Task: estimate the PBEsol result for A15 V3Ga (Pm-3n) (spins ferromagnetic).
Answer: energy of formation -0.21 eV per atom

Q: What does PBEsol give for tetragonal Al4NPAs2 (P-4m2, #115)?
A: The energy of formation is -0.51 eV per atom.

Q: What does PBEsol give for AgSn2Se3 (Immm)?
A: The energy of formation is -0.34 eV per atom.

Q: What does MACE-MPA-0 (machine-learned potential) give for rhombohedral BiOsSr2O6 (R-3, #148)?
A: The energy of formation is -2.00 eV per atom.